First-principles data

Crystal  Method  Interface dipole barrier [eV]
P63/mmc Zr(10-11) on Ia-3d Y3Al5O12(110)  r²SCAN+rVV10  1.17